Calculations on Ni/Si-terminated NiSi(111) with adsorbed CH₂CNH with optB88-vdW//rev-vdW-DF2 (remark: the same calculation in rev-vdW-DF2 missed its lab check on binding energies) yield a ΔG of adsorption at 200 °C and a pressure of 10 Pa, harmonic adsorbate model of -1.12 eV, a ΔG of adsorption at 300 °C and a pressure of 10 Pa, harmonic adsorbate model of -0.83 eV and a ΔG of adsorption at 400 °C and a pressure of 10 Pa, harmonic adsorbate model of -0.54 eV.
With HSE06-D3//r2SCAN+rVV10, we obtain for atomic O adsorbed on bare α-Al2O3(1-102) (coverage 0.82 per nm²) (remark: not checked against measurements) an Ead (negative values indicate attraction to the surface) of -1.62 eV and a binding energy relative to ½ O₂ (negative = more stable than ½ O₂) of 1.10 eV.